## uranium thallium selenide U2TlSe6 (Immm), (100)-oriented surface, t_film = 3.9 Å
DFT-PBEsol results
D(E) averaged from about 0.2 eV below to about 0.2 eV above EF: 1.175 states/eV per atom
near-EF spin polarization: 82.83 %
highest spin moment of any atom: 1.911 Bohr magnetons

## cobalt platinum nickel silicide Co3Pt2NiSi3 (P3m1), (11-20)-oriented surface, t_film = 3.8 Å
DFT-r2SCAN results
D(E) averaged from about 0.2 eV below to about 0.2 eV above EF: 0.357 states/eV per atom
near-EF spin polarization: 6.74 %
highest spin moment of any atom: 1.800 Bohr magnetons

## Mg4Au2In (R-3m)
r2SCAN-L results
D(E) averaged from about 0.2 eV below to about 0.2 eV above EF: 0.355 states/eV per atom

## intermetallic Co2PtPd (P4/nmm), (100)-oriented surface, t_film = 6.6 Å
DFT-r2SCAN results
D(E) averaged from about 0.2 eV below to about 0.2 eV above EF: 0.932 states/eV per atom
near-EF spin polarization: -63.32 %
highest spin moment of any atom: 2.240 Bohr magnetons

## intermetallic PtAu3, (11-20) thin film, thickness ≈ 7 Å, indexed as {110} in the underlying cubic cell, Li substituted for the outermost Au
DFT-HSE06 results
remark: doubtful
D(E) averaged from about 0.2 eV below to about 0.2 eV above EF: 0.291 states/eV per atom

## tantalum ruthenium germanide TaRu2Ge, (100) thin film, thickness ≈ 8 Å, indices referred to the ordered cell
DFT-PBEsol results
D(E) averaged from about 0.2 eV below to about 0.2 eV above EF: 0.871 states/eV per atom

## gold silver germanide Au6Ag5Ge (Immm), (001)-oriented surface, t_film = 12.2 Å
SG4 results
remark: doubtful: the k-mesh, or the interpolation on it, may be too coarse
D(E) averaged from about 0.2 eV below to about 0.2 eV above EF: 0.267 states/eV per atom

## strontium indium rhenium oxide Sr2InReO6 (P21/c), (010)-oriented surface, t_film = 11.5 Å
DFT-PBEsol results
remark: doubtful: two programs disagree under PBEsol
D(E) averaged from about 0.2 eV below to about 0.2 eV above EF: 0.333 states/eV per atom
near-EF spin polarization: 95.37 %

## zirconium niobium carbide ZrNb2C2 (Immm), (100)-oriented surface, t_film = 9.7 Å
DFT-PBEsol results
D(E) averaged from about 0.2 eV below to about 0.2 eV above EF: 0.448 states/eV per atom

## NbNiB2 (Pnma), (001) surface, 8.1 Å film
DFT-r2SCAN results
D(E) averaged from about 0.2 eV below to about 0.2 eV above EF: 0.574 states/eV per atom

## intermetallic Ti5ZnGa2 (I4/mmm), (100)-oriented surface, t_film = 6.0 Å
HISS results
D(E) averaged from about 0.2 eV below to about 0.2 eV above EF: 0.471 states/eV per atom

## strontium bismuth fluoride Sr2BiF2, (101) thin film, film thickness ~8 Å, plane indexed on the ordered lattice, H replacing the outermost F atoms
MS1 results
remark: doubtful
D(E) averaged from about 0.2 eV below to about 0.2 eV above EF: 0.285 states/eV per atom

## Hf2ZnC (Cmcm)
DFT-HSE06 results
D(E) averaged from about 0.2 eV below to about 0.2 eV above EF: 0.307 states/eV per atom

## barium lanthanum oxide Ba3LaO4 (C2/m), (010)-oriented surface, t_film = 3.8 Å
DFT-r2SCAN results
D(E) averaged from about 0.2 eV below to about 0.2 eV above EF: 0.356 states/eV per atom

## zirconium tantalum niobium nitride ZrTa2NbN4 (P-6m2), (11-20)-oriented surface, t_film = 4.5 Å
r2SCAN+D3(BJ) results
D(E) averaged from about 0.2 eV below to about 0.2 eV above EF: 0.616 states/eV per atom

## In2AlN2As (Imm2)
SOGGA results
D(E) averaged from about 0.2 eV below to about 0.2 eV above EF: 0.043 states/eV per atom

## N2 O1 Zr6 (Pnnm), (001)-oriented surface, t_film = 4.9 Å
DFT-HSE06 results
D(E) averaged from about 0.2 eV below to about 0.2 eV above EF: 0.428 states/eV per atom

## intermetallic PtPdZn4 (C2/m), (100)-oriented surface, t_film = 8.1 Å
DFT-PBEsol results
D(E) averaged from about 0.2 eV below to about 0.2 eV above EF: 0.311 states/eV per atom

## intermetallic Gd2AgZn (P4/mmm), (110)-oriented surface, t_film = 10.1 Å
DFT-r2SCAN results
D(E) averaged from about 0.2 eV below to about 0.2 eV above EF: 0.945 states/eV per atom
near-EF spin polarization: 24.56 %
highest spin moment of any atom: 7.431 Bohr magnetons

## intermetallic YAu8Al2 (C2/m), (110)-oriented surface, t_film = 4.0 Å
DFT-HSE06 results
D(E) averaged from about 0.2 eV below to about 0.2 eV above EF: 0.274 states/eV per atom

## Sr4ZnIn, (110) film, about 8 Å thick, with Al for the outermost In
DFT-r2SCAN results
D(E) averaged from about 0.2 eV below to about 0.2 eV above EF: 0.845 states/eV per atom

## As1 Pd2 Te1 (P21/c), (010)-oriented surface, t_film = 16.1 Å
AM05 results
D(E) averaged from about 0.2 eV below to about 0.2 eV above EF: 0.520 states/eV per atom

## Bi1 C2 Ge1 Ti4 (P-6m2)
DFT-r2SCAN results
D(E) averaged from about 0.2 eV below to about 0.2 eV above EF: 0.549 states/eV per atom

## intermetallic Ag3Cu (R-3m), (11-20)-oriented surface, t_film = 5.6 Å
DFT-r2SCAN results
D(E) averaged from about 0.2 eV below to about 0.2 eV above EF: 0.353 states/eV per atom

## WPt3Ni (C2/c), (010) surface, 13.7 Å film
DFT-PBEsol results
D(E) averaged from about 0.2 eV below to about 0.2 eV above EF: 0.901 states/eV per atom

## C2 P1 Sn1 Ta4 (P-6m2), (11-20)-oriented surface, t_film = 4.9 Å
DFT-r2SCAN results
D(E) averaged from about 0.2 eV below to about 0.2 eV above EF: 0.513 states/eV per atom

## intermetallic Ti3Cu2Al4 (C2/m), (010)-oriented surface, t_film = 8.5 Å
DFT-HSE06 results
D(E) averaged from about 0.2 eV below to about 0.2 eV above EF: 0.454 states/eV per atom

## Ba3LaAg4 (P4/mmm), (110) surface, 13.9 Å film
DFT-HSE06 results
D(E) averaged from about 0.2 eV below to about 0.2 eV above EF: 0.829 states/eV per atom

## intermetallic MgHf3Pt2 (Pmc21), (110)-oriented surface, t_film = 7.8 Å
DFT-r2SCAN results
D(E) averaged from about 0.2 eV below to about 0.2 eV above EF: 0.762 states/eV per atom

## rhodium iridium telluride RhIr2Te6 (C2/m)
DFT (LDA) results
D(E) averaged from about 0.2 eV below to about 0.2 eV above EF: 0.240 states/eV per atom

## intermetallic MgZnGa (P-6m2), (11-20)-oriented surface, t_film = 13.0 Å
PBEsol+D3(BJ) results
D(E) averaged from about 0.2 eV below to about 0.2 eV above EF: 0.397 states/eV per atom

## NbRhNi (Amm2), (100) surface, 5.8 Å film
DFT (LDA) results
D(E) averaged from about 0.2 eV below to about 0.2 eV above EF: 0.733 states/eV per atom